Task: estimate the r2SCAN+rVV10 result for Y₈Ge₅Sb [I4̄, No. 82] (remark: the magnetic order is undecided).
Answer: magnetic moment per atom 0.05 μB/atom

Task: estimate the HSE06+D3 result for GaSeBr [R3m, No. 160].
Answer: magnetic moment per atom 0.00 μB/atom

Q: What does r2SCAN give for niccolite (NiAs)?
A: The magnetic moment per atom is 0.00 μB/atom.

Task: estimate the HSE06 result for Tl₂ScInO₄ [P2/m, No. 10].
Answer: magnetic moment per atom 0.00 μB/atom

Task: estimate the r2SCAN+rVV10 result for VMn5Sn10Sb2 [F222].
Answer: magnetic moment per atom 0.23 μB/atom

Q: What does PBEsol give for Hf₃Zr₂TaC₄N₂ [Pmma, No. 51]?
A: The magnetic moment per atom is 0.00 μB/atom.

Task: estimate the r2SCAN+rVV10 result for zinc-blende InP [F4̄3m, No. 216].
Answer: magnetic moment per atom 0.00 μB/atom

Task: estimate the r2SCANh result for Na6WN4 [P63mc].
Answer: magnetic moment per atom 0.00 μB/atom

Task: estimate the r2SCAN result for CsInF₃ [Fm3̄m, No. 225].
Answer: magnetic moment per atom 0.00 μB/atom

Task: estimate the r2SCAN+U result for trirutile Cr₂WO₆.
Answer: magnetic moment per atom 0.00 μB/atom

Task: estimate the r2SCAN+rVV10 result for Ag₂HgSiTe₃Se [Cm, No. 8].
Answer: magnetic moment per atom 0.00 μB/atom

Task: estimate the r2SCAN result for CsHf₃B₉ [P6/mmm, No. 191].
Answer: magnetic moment per atom 0.00 μB/atom

Task: estimate the r2SCANh result for IrSiS [P21/c].
Answer: magnetic moment per atom 0.00 μB/atom

Q: What does r2SCAN give for PdBi3 [R-3m]?
A: The magnetic moment per atom is 0.00 μB/atom.

Q: What does r2SCAN give for LuY₃Ti₄O₁₄ [C2/c, No. 15]?
A: The magnetic moment per atom is 0.00 μB/atom.

Q: What does r2SCAN+rVV10 give for CdZn₄Se₅ [I4̄, No. 82]?
A: The magnetic moment per atom is 0.00 μB/atom.